{"compound": "NbCo3Al2", "space_group": "P4/mmm", "system": "Cd substituting for Al, 1 in 8", "method": "WC", "remark": "doubtful: it includes the strain energy of another functional's geometry", "substitutional energy [eV]": 2.49}
{"compound": "cubic yttrium hexaboride (YB6)", "space_group": "Pm-3m, No. 221", "system": "Sb incorporated on the Y sublattice (Sb_{Y}), 1 out of 8", "method": "DFT-HSE06", "substitutional energy [eV]": 7.27}